First-principles data

According to at 1064 nm, r2SCAN carried to HSE06's gap by Miller's rule, Lu2Li3Cl9 (P1) (wavelength: 1064) has a largest effective NLO coefficient among phase-matching directions at 1064 nm of 0.00 pm/V, a d_eff²/n³ for phase-matched SHG at 1064 nm of 0.00 pm²/V², a d_powder(1064 nm) of 0.33 pm/V and a largest second-harmonic d coefficient for all-parallel polarisations at a fundamental wavelength of 1064 nm of 0.48 pm/V.